| Compound | Space group | System | Method | Remark | Result |
|---|---|---|---|---|---|
| GaAl3P4 | P-43m | In on Ga's site, an ordered alloy | r2SCAN with HSE06 band edges | - | only stable charge 0.00 e |
| ferroelectric Pca2_1 Hf0.5Zr0.5O2(001) film sandwiched between Ti-terminated TiN(111) electrodes under short-circuit conditions | - | 8 cation planes thick, ordered alloy, rock-salt TiN strained to fit the film, abrupt single-domain model, polarization counted from cubic fluorite, with La in place of all the outermost cations and 1/2 O removed for each outermost cation at its top interface, polarized toward the top interface | RPBE on r2SCAN+rVV10 geometries | not checked against measurements; sensitive to spin; the reference film became distorted at an interface | shift of the top interface's electron barrier from the stoichiometric interface's 0.55 eV |
| Sb/WC(0001) (W-terminated, clean), single adatom | - | - | transition-state theory on r2SCAN+rVV10 | this method missed its lab check on barriers | rate per path of hopping in the easiest direction (25 °C) 19000 s⁻¹; rate per path of hopping in the easiest direction (100 °C) 730000 s⁻¹; rate per path of hopping in the easiest direction (250 °C) 4.7e+07 s⁻¹; rate per path of hopping in the easiest direction (400 °C) 4.8e+08 s⁻¹ |
| interstitial H near the interface of Hf0.5Zr0.5O2/SiO2 on Si(001) | - | 3.1 Å into the amorphous Hf0.5Zr0.5O2 from interface 2, the first interface of SiO2 with Hf0.5Zr0.5O2, bonded to 1 O at charge +1, bonded to 2 Hf + 1 Zr at charge -1 | TASK | one site in one model; one charge is only metastable; the glass itself may hold the carrier; the H stays a proton, with its electrons on the stack's own atoms; the same calculation in HSE06 missed its lab check | transition level above valence band of Si (+1/0) 1.44 eV |
| a-InGaZnO (In:Ga:Zn = 1:2:1) | - | Ga atom (bonded to 4 O; 2.54 Å from the defect) at interstitial H (charge -1; as a hydroxyl; nearest metals Ga at 2.5 Å, Ga at 2.5 Å, Ga at 2.8 Å, In at 2.8 Å and In at 3.0 Å) | r2SCAN | not checked against measurements; a learned potential made the glass; it may ionize in a larger cell; metals trap two of the electrons, and in HSE06 such forms are almost never as stable as charge +1; includes a lasting rearrangement of the glass; without the cell's charged background, about 0.2 eV higher per unit of positive charge; with the core hole its sign may differ | initial-state Ga 1s binding-energy shift (relative to its element's mean in the defect-free film) 0.25 eV; initial-state Ga 1s binding-energy shift (relative to the same atom without the defect) 0.20 eV |
| zinc-blende ZnS | F-43m, No. 216 | interstitial Ti (Ti_i) | DD-RSH-CAM | - | distance from the Ti atom to its nearest neighbour, S (charge +4) 2.24 Å; distance from the Ti atom to its nearest neighbour, S (charge +3) 2.31 Å; distance from the Ti atom to its nearest neighbour, S (charge +2) 2.60 Å; distance from the Ti atom to its nearest neighbour, Zn (charge +1) 2.58 Å |
| monoclinic HfO2 | P21/c | Si on Hf's site next to Y on Hf's site, charge 0, spin 1/2, about C1 symmetry, nucleus: Hf with 7 O at 2.01 to 2.27 Å, 2.12 Å from the atom with the most spin | PBEsol on HSE06 geometries | a lower, rearranged state exists | net spin on the atom (in its Voronoi cell) -0.010 electrons |
| the reaction Rh(EtCp)(chd)* + H* → Rh(chd)* + EtCpH* on Rh(211) | - | EtCpH: 1-ethylcyclopentadiene, chd: 1,3-cyclohexadiene | RPBE//rev-vdW-DF2 | an adsorbate's ring lies on the surface, and has nearly left its metal; the path may rise further; only an estimate, as no saddle converged | activation barrier from the separately adsorbed reactants 2.81 eV |
| an intermediate of the gas-phase ligand exchange WO2Cl2 + Al(N(CH3)2)3 → WO2(N(CH3)2)Cl + Al(N(CH3)2)2Cl | - | singlet, with both the old and the new bonds | ωB97X-D3(BJ) | - | Al-Cl distance (bond that the reaction forms) 2.26 Å; Al-Cl Mayer bond order (bond that the reaction forms) 0.70 |
| the aqueous oxidation of the Ge-H bond of GeH(SiH3)2-H (a cluster model of SiGe) by peracetic acid with HF | - | 3 further explicit waters, etchant at 1 mol/L, its parts already together, one-step oxidation | LC-ωPBE-D3(BJ)/SMD//B3LYP-D4 | this method missed its lab check | Gibbs energy of the reactant complex relative to the separated reactants (25 °C) 23.7 kJ/mol; Gibbs energy of the transition state relative to the separated reactants (Ge-O forms, H-O forms, Ge-H breaks, O-O breaks and 2 H transfers, 25 °C) 144.2 kJ/mol; Gibbs energy of the product complex relative to the separated reactants (25 °C) -341.7 kJ/mol |
| AlN (P63mc) with C on 6.25% of the Al sites (3.0×10²¹ cm⁻³) | - | periodic array of neutral dopants, at the undoped r2SCAN lattice, site symmetry m, no spin-orbit coupling | HSE06 on r2SCAN geometries | not checked against measurements | shift of the valence band edge on doping (aligned at the host's cores) -0.071 eV; spectral weight kept by the valence band edge 67 %; share of the valence band edge on C 1.1 %; spin splitting of the valence band edge (minority minus majority) 0.029 eV; shift of the conduction band edge on doping (aligned at the host's cores) -0.259 eV; spectral weight kept by the conduction band edge 68 % |
| Ru(0001), with a full layer of H in fcc hollows | - | C atom (in a molecule with no bond to the surface; bonded to 2 H, C and Ga; one of 3 alike) of intact adsorbed GaEt3, coverage 0.99 per nm² | PBEsol ΔSCF on r2SCAN+rVV10 geometries | its lab check passed, but had no case like this | core-level C 1s binding energy (from the Fermi level, calibrated to one measured line) 283.17 eV |
| gas-phase conversion of RhHF5 to RhH2F4 via protonolysis by H2 with release of HF | - | - | ωB97X-D3(BJ) | a species has a lower, rearranged form | Rh-F distance (reacting bond in the first reactant) 1.90 Å; Rh-F Mayer bond order (reacting bond in the first reactant) 0.77; Hirshfeld charge on the Rh in the first reactant 0.92 e |
| Si0.5Ge0.5(100)(2×1) with two H per dimer (one on each atom) | - | etch step (*Ge)(*Si)GeH2 + H(g) → (*Ge)GeH3 + *Si• (H• breaking the Ge-Si back bond, from the Ge side; once the site has reacted with 1 H2), at a site with one Ge that starts bonded to H at 1.53, H at 1.54, Si at 2.39 and Ge at 2.43 Å, whose 2.39 Å bond breaks, 1.22 nm² cell | HSE06-D3(BJ)//r2SCAN+rVV10 | its k-points omit Γ, so the gap may be too wide; one random arrangement of the alloy | calculated gap of the thin slab with its surface states (before the step) 2.15 eV; highest occupied level of the slab (before the step, relative to vacuum) -5.28 eV; lowest unoccupied level of the slab (before the step, relative to vacuum) -3.13 eV; calculated gap of the thin slab with its surface states (with the products adsorbed) 1.13 eV |
| amorphous Mo36Si24C40 (a-Mo36Si24C40) | - | melt-quenched | PBEsol | some light atoms bonded to each other; a learned potential made the glass | shortest distance from Si to the nearest Si 2.29 Å; shortest distance from Si to the nearest Mo 2.37 Å; shortest distance from Si to the nearest C 1.81 Å; shortest distance from Mo to the nearest Mo 2.50 Å; shortest distance from Mo to the nearest C 1.95 Å; shortest distance from C to the nearest C 1.35 Å |
| AlSb | F-43m | Mn on Al's site, charge -1, 5 unpaired electrons, no free-carrier scattering, 1e20 defects/cm³, 300 K, relaxation-time approximation | PBEsol (partly with r2SCAN force constants) + T-matrix and Boltzmann transport | the same calculation in r2SCAN missed its lab check on dopants that give free carriers; the defect's scattering is probably a little low; leaves out scattering by the defect's spin or reorientation | phonon frequency (below which 50% of the heat is carried) 1.1 THz; phonon mean free path (below which 50% of the heat is carried) 550 nm |
| α-aluminum(III) oxide | - | substitutional Cd impurity at the Al site (CdAl), charge 0, spin 1/2, about C1 symmetry, nucleus: O with 3 Al at 1.83 to 1.97 Å and 1 Cd at 2.03 Å, 4.11 Å from the atom with the most spin | HSE06 | - | principal ¹⁷O hyperfine value (smallest in size) 9.37 MHz; principal ¹⁷O hyperfine value (middle in size) 9.49 MHz; principal ¹⁷O hyperfine value (largest in size) -106 MHz; core-polarization part of the isotropic ¹⁷O hyperfine coupling 32.2 MHz |
| aqueous-phase scission of the molybdenum–oxygen bond in MoO2(OH)-OMoO2OH (a molecular model for MoO3) by H2SO4 | - | 3 further explicit waters, etchant at 1 mol/L, its parts already together, a path on which the metal first binds the new group | ωB97M-V/SMD//B3LYP-D4 | this method missed its lab check; the metal has fewer neighbors than in many solids, so may react far more easily than its film; the metal may hold too few waters; ωB97M-V's barriers on metals are below measured ones; forms with a further bridge, which can be much lower, were left out | gas-phase electronic part of the Gibbs energy barrier at 25 °C 120.6 kJ/mol; continuum solvation part of the Gibbs energy barrier at 25 °C -77.7 kJ/mol; zero-point part of the Gibbs energy barrier at 25 °C -3.9 kJ/mol; thermal enthalpy part of the Gibbs energy barrier at 25 °C -1.5 kJ/mol; entropic (-TΔS) part of the Gibbs energy barrier at 25 °C 2.1 kJ/mol |
| diffusion of Ag along the coincidence interface between Rh(111) and Ti-terminated TiN(111) | - | matched at 16:13 surface cells, rotated by 13.9°, TiN strained by -0.4% and -0.4% | RPBE | the same calculation in r2SCAN missed its lab check; an idealized interface | energy of the substitutional Ag above the most stable state of Ag there 0.00 eV |
| the reaction H2O* → OH* + H* on Si-terminated tetragonal WSi2(112) precovered with 14.5 O per nm² | - | 1.24 nm² cell | harmonic transition-state theory on r2SCAN+rVV10//rev-vdW-DF2 | the same calculation in rev-vdW-DF2 missed its lab check on clean surfaces' barriers; the layer has a lower arrangement that the search missed; the surface itself rearranges; the layer rearranges into a higher form than its reference, and a lower one may exist; may include a further rebuilding of the surface; any barrier to entering the layer is left out; only an estimate, as no saddle converged | log10 of the reaction probability per collision from the gas (300 °C, if the layer doesn't block it) -1.8 |
| Zn2SnO4 (P4122) with 6.25% of the Zn sites occupied by W (1.5×10²¹ cm⁻³) | - | periodic array of neutral dopants, site beside 6 O, at the undoped r2SCAN lattice, site symmetry 2, no spin-orbit coupling | r2SCAN | not checked against measurements | shift of the valence band edge on doping (aligned at the host's cores) -0.092 eV; spectral weight kept by the valence band edge 85 %; share of the valence band edge on W 0.3 %; spin splitting of the valence band edge (minority minus majority) 0.019 eV; shift of the conduction band edge on doping (aligned at the host's cores) -0.058 eV; spectral weight kept by the conduction band edge 93 % |
| GaN with dual cation substitution by Be (16.7%) and Ti (16.7%) in the layered-hexagonal (h-BN-type) phase, layers held planar | - | stress-free, one quasi-random Ga32Be8Ti8N48 cell | LDA | not checked against measurements | energy relative to the wurtzite phase 298.4 meV per formula unit |
| Ta4N3 | I4/mmm, No. 139 | substitutional W impurity at the Ta site (WTa), vacancy-ordered rock-salt structure, the lowest of the inequivalent sites | RPBE on r2SCAN geometries | not checked against measurements | solution energy (against bulk W and bulk Ta) 1.37 eV |
| Zn-site-doped ZnO (P63mc, [Ce]/([Ce]+[Zn]) = 2.78%, N_Ce = 1.2×10²¹ cm⁻³) | - | periodic array of neutral dopants, at the undoped r2SCAN lattice, site symmetry m, no spin-orbit coupling | LAK on r2SCAN geometries | not checked against measurements; another form is close in energy, and other methods may prefer it | mean energy of the lowest majority-spin Ce f level in the conduction band (above the valence band edge) 2.54 eV; bottom of the lowest majority-spin Ce f level in the conduction band (above the valence band edge) 2.45 eV; top of the lowest majority-spin Ce f level in the conduction band (above the valence band edge) 2.59 eV; filling of the lowest majority-spin Ce f level in the conduction band 99 %; share on Ce of the lowest majority-spin Ce f level in the conduction band 89 % |
| clean m-ZrO2(-111) | - | N atom (bonded to 2 C and Si) of intact adsorbed SiH3(NiPr2), coverage 0.75 per nm² | HSE06 ΔSCF on r2SCAN+rVV10 geometries | not checked against measurements | core-level N 1s binding-energy shift (relative to N bonded to 2 C and Si in gaseous SiH3(NiPr2)) -0.68 eV |
| gallium monophosphide | F-43m, No. 216 | recoil event initiated on the phosphorus sublattice, bonded to 4 Ga, 144-atom cell at 0 K, kicked along [0.32 -0.48 1], 26° from pointing at a bonded neighbour, on a line that passes 1.0 Å from the Ga atom 2.1 Å ahead, one trajectory after a recoil of 39.1 eV | PBEsol on r2SCAN geometries | not checked against measurements | energy stored in the relaxed damage 4.58 eV |
| gaseous Si(NMe2)(OMe) | - | name: (dimethylamido)(methoxo)silicon | G0W0@ωB97X-D3(BJ)//ωB97X-D3(BJ) | not checked against measurements | binding energy of occupied level 13 (counted from the highest, with levels of like energy grouped) 20.7 eV; binding energy of occupied level 14 (counted from the highest, with levels of like energy grouped) 22.4 eV; binding energy of occupied level 15 (counted from the highest, with levels of like energy grouped) 23.0 eV; binding energy of occupied level 16 (counted from the highest, with levels of like energy grouped) 27.8 eV; binding energy of occupied level 17 (counted from the highest, with levels of like energy grouped) 30.9 eV |
| β-ZrF4 (100) surface | - | reaction Zr(acnac)3* + F* → Zr vacancy + ZrF(acnac)3(g) (acnac = 4-iminopent-2-en-2-olate) at a top Zr atom (originally bonded to 6 F), 1.54 nm² cell | r2SCAN+rVV10 | not checked against measurements; a state may be metastable; crowded by its periodic images | desorption energy of the etch product 3.37 eV |
| ferroelectric lithium metaniobate | R3c, No. 161 | substitutional Re impurity at the Li site (ReLi) | HSE06 | a further charge may be stable | highest stable charge 6 e; lowest stable charge 0.00 e |
| OH⁻-induced cleavage of the Si-C bond of Si(OH)3-CF3 in water (cluster model of an as-deposited or plasma-treated low-k film) | - | 3 further explicit waters, etchant at 1 mol/L, associative path | B3LYP-D4/C-PCM | this method missed its lab check | Gibbs energy rise at 25 °C (between the two points that set ωB97M-V's barrier) 63.6 kJ/mol |
| amorphous In-Ga oxide (In:Ga = 1:1) | - | In atom (bonded to 6 O; 2.74 Å from the defect) at interstitial H (charge +1; as a hydroxyl; nearest metals Ga at 2.4 Å, Ga at 2.5 Å, In at 2.6 Å, In at 2.6 Å and In at 2.7 Å) | LAK on r2SCAN geometries | such values missed their lab check, which had only other elements; a learned potential made the glass | quadrupole coupling C_Q of ¹¹⁵In -267 MHz |
| SiC | P63mc | N on Si's site at the threading edge (a-type) dislocation, 4H polytype, Burgers vector 1/3⟨11-20⟩, line along [0001], glide plane (1-100), lowest core structure found, one defect per 10.1 Å of line | r2SCAN | - | distance from N to its nearest atom (in the bulk, charge +1) 1.67 Å; Löwdin charge of N (in the bulk, charge +1) 0.05 e |